Calculated properties

r2SCAN with HSE06 band edges run on luzonite Ga₀.₇₅Al₀.₂₅As (space group P-43m, no. 215), Li_Al, ordered alloy, under the most favorable growth conditions for the defect, Δμ_Li = -1.15 eV and Δμ_Al = -1.23 eV relative to the elemental phases (remark: not checked against measurements) finished: formation energy (charge -2, Fermi level at VBM) = 2.67 eV, energy of defect formation with the Fermi level at the gap centre = 1.00 eV
HSE06 run on LiNbO3-type LiTaO₃, Re_Ta, each chemical potential set to the energy per atom of the pure element (remark: a hybrid suits this metal reservoir poorly; not checked against measurements) finished: formation energy (charge -2, Fermi level at VBM) = 14.43 eV
r2SCAN+rVV10 with HSE06 band edges run on antimonselite (Sb₂Se₃), Pd_Sb, Wyckoff 4c, CN = 5 (Se), d_avg = 2.84 Å, growth conditions minimizing the formation energy, with μ_Pd − μ_Pd(element) = -0.7 eV and μ_Sb − μ_Sb(element) = -0.52 eV (remark: not checked against measurements) finished: formation energy (charge +1, Fermi level at VBM) = 0.70 eV, formation energy (charge 0, Fermi level at VBM) = 1.02 eV, formation energy (charge -1, Fermi level at VBM) = 1.72 eV, formation energy (charge -2, Fermi level at VBM) = 3.04 eV, formation energy (charge -3, Fermi level at VBM) = 3.83 eV, energy of defect formation with the Fermi level at the gap centre = 1.02 eV
r2SCAN with HSE06 band edges run on InAl3P4 (space group P-43m), interstitial C, an ordered alloy, in the growth that favours it most, with chemical potentials relative to the elements of 0 eV for C (remark: a lower state may be missing; the defect may not keep this charge in a larger cell; an unsure finite-size correction; not checked against measurements) finished: formation energy (charge +3, Fermi level at VBM) = 3.27 eV
r2SCAN with HSE06 band edges run on rhombohedral BaTiO₃ (space group R3m, no. 160), Auᵢ, optimal growth conditions for doping, Au at 0 eV on a chemical-potential scale where the pure element is 0 (remark: a lower state may be missing; not checked against measurements) finished: formation energy (charge +3, Fermi level at VBM) = -0.26 eV, formation energy (charge +2, Fermi level at VBM) = 2.24 eV, formation energy (charge +1, Fermi level at VBM) = 4.28 eV, energy of defect formation with the Fermi level at the gap centre = 5.67 eV
r2SCAN with HSE06 band edges run on YAG (Y3Al5O12) (space group Ia-3d), K on Al's site, on the 16a site with 6 O neighbours at a mean 1.92 Å, in the growth that favours it most, with chemical potentials relative to the elements of -2.2 eV for K and -6.85 eV for Al (remark: not converged with the cell's size; not checked against measurements) finished: formation energy (charge +2, Fermi level at VBM) = 5.60 eV, formation energy (charge 0, Fermi level at VBM) = 7.75 eV
r2SCAN with HSE06 band edges run on ferroelectric LiNbO₃ (space group R3c, no. 161), Rh_Li, growth conditions chosen to minimise the dopant's formation energy, chemical potentials of 0 eV (Rh) and -3.02 eV (Li) referenced to the elements (remark: not checked against measurements) finished: formation energy (charge +4, Fermi level at VBM) = -8.62 eV, formation energy (charge +3, Fermi level at VBM) = -7.28 eV, formation energy (charge +2, Fermi level at VBM) = -5.52 eV, formation energy (charge +1, Fermi level at VBM) = -1.70 eV, formation energy (charge 0, Fermi level at VBM) = 2.02 eV, formation energy (charge -1, Fermi level at VBM) = 6.46 eV
r2SCAN+rVV10 with HSE06 band edges run on rhombohedral Sb₂Te₃ (space group R-3m, no. 166), Bi_Sb, growth conditions chosen to minimise the dopant's formation energy, chemical potentials of -0.34 eV (Bi) and 0 eV (Sb) referenced to the elements (remark: an unsure finite-size correction; not checked against measurements) finished: formation energy (charge 0, Fermi level at VBM) = 0.02 eV, energy of defect formation with the Fermi level at the gap centre = 0.02 eV
r2SCAN with HSE06 band edges run on zinc-blende ZnS, Siᵢ, optimal growth conditions for doping, Si at 0 eV on a chemical-potential scale where the pure element is 0 (remark: a lower state may be missing; the guest may have taken a host atom's site; not checked against measurements) finished: formation energy (charge +2, Fermi level at VBM) = 1.13 eV, energy of defect formation with the Fermi level at the gap centre = 4.51 eV
r2SCAN+rVV10 with HSE06 band edges run on ordered Mg₀.₇₅Cd₀.₂₅Te (space group P-43m, no. 215), Br_Te, ordered alloy, under the most favorable growth conditions for the defect, Δμ_Br = -2.05 eV and Δμ_Te = -1.03 eV relative to the elemental phases (remark: not checked against measurements) finished: formation energy (charge +1, Fermi level at VBM) = -0.69 eV, formation energy (charge -1, Fermi level at VBM) = 4.16 eV
r2SCAN with HSE06 band edges run on Aurivillius-phase SrBi₂Ta₂O₉ (space group Cmc2₁, no. 36), Mo_Ta, growth conditions chosen to minimise the dopant's formation energy, chemical potentials of -2.77 eV (Mo) and -5.82 eV (Ta) referenced to the elements (remark: not checked against measurements) finished: formation energy (charge +1, Fermi level at VBM) = -1.94 eV, formation energy (charge 0, Fermi level at VBM) = 0.72 eV, formation energy (charge -1, Fermi level at VBM) = 4.23 eV, energy of defect formation with the Fermi level at the gap centre = -0.06 eV
r2SCAN+rVV10 with HSE06 band edges run on rhombohedral MoS₂, Ir_Mo, growth conditions chosen to minimise the dopant's formation energy, chemical potentials of -0.39 eV (Ir) and -1.77 eV (Mo) referenced to the elements (remark: an unsure finite-size correction; not checked against measurements) finished: formation energy (charge -3, Fermi level at VBM) = 6.98 eV
r2SCAN+rVV10 with HSE06 band edges + a hydrogenic model with r2SCAN's band mass run on BiSbTe₃ (space group P2/m, no. 10), Cu_Bi, ordered alloy, under the most favorable growth conditions for the defect, Δμ_Cu = -0.14 eV and Δμ_Bi = -0.67 eV relative to the elemental phases (remark: an unsure finite-size correction; not checked against measurements) finished: formation energy (charge 0, Fermi level at VBM) = 0.78 eV, formation energy (charge -1, Fermi level at VBM) = 0.79 eV
r2SCAN+rVV10 with HSE06 band edges run on stibnite (Sb₂S₃), Pdᵢ, optimal growth conditions for doping, Pd at -0.71 eV on a chemical-potential scale where the pure element is 0 (remark: a lower state may be missing; not checked against measurements) finished: formation energy (charge +4, Fermi level at VBM) = -1.02 eV, formation energy (charge +3, Fermi level at VBM) = -0.62 eV, formation energy (charge +2, Fermi level at VBM) = -0.25 eV, formation energy (charge +1, Fermi level at VBM) = 0.45 eV, formation energy (charge 0, Fermi level at VBM) = 1.11 eV, formation energy (charge -1, Fermi level at VBM) = 2.55 eV
HSE06 run on HfZrO4 (space group P-1), Re on Zr's site, an ordered alloy, with the pure elements as reservoirs (remark: an unsure finite-size correction; a hybrid suits this metal reservoir poorly; not checked against measurements) finished: formation energy (charge -5, Fermi level at VBM) = 32.13 eV
r2SCAN with HSE06 band edges run on ordered Ga₀.₇₅Al₀.₂₅P (space group P-43m, no. 215), Zr_Ga, ordered alloy, under the most favorable growth conditions for the defect, Δμ_Zr = -2.08 eV and Δμ_Ga = 0 eV relative to the elemental phases (remark: the defect may not keep this charge in a larger cell; not checked against measurements) finished: formation energy (charge -2, Fermi level at VBM) = 7.94 eV